Computed values

Crystal; Space group; Method; Remark; ΔE_mix vs. I4mm SrAuZn3 and I4mm SrAuSi3 [meV atom⁻¹]
Sr2Au2Zn3Si3; C2; DFT (LDA); doubtful: the cell and its end members may not have kept one structure; 6.776